{"formula": "TiMnCoGe", "sg": "F-43m", "case": "neutral Ge-on-Co antisite, 32-atom cell, from the pure elements", "xc": "DFT (PBEsol)", "remark": "doubtful", "formation energy [eV]": 2.80}
{"formula": "NiPd2Pt2Fe4", "case": "(100) film, about 11 Å thick (on the ordered crystal's own axes), with Co for the outermost Pd", "xc": "DFT (PBEsol)", "mean distance to the nearest neighbour [Å]": 2.477, "height between the outermost atoms [Å]": 9.428, "distance from a replaced site to the nearest atom of the rest of the film [Å]": 2.372}